First-principles data

When a neutral O vacancy (site 2 of 3) in Mg1 O6 Sn5 (space group No. 8) (36-atom supercell) is calculated with PBE+D3(BJ), the mean outward relaxation of the nearest neighbours around the defect is -0.027 angstrom and the greatest distance moved by any host atom is 0.118 angstrom.
We ran HSE on an ultrathin sheet of 4H-gallium(II) selenide (2-layer-thick film) and found that its ionisation energy is 5.92 eV. In the lab, GaSe (phase not stated) shows an ionisation energy of 5.4 eV.
When the (110) surface of PtNiGeSi (space group Pmc21) (9.1 Å film) is calculated with PW91 (remark: doubtful: it includes the strain energy of another functional's geometry), the surface energy is 1.05 J/m^2.
When a neutral Cu vacancy in copper(I) tetrachloroaluminate (space group No. 112) (24-atom host supercell, chemical potentials taken from the elemental phases) is calculated with r²SCAN, the E_form is 0.51 eV.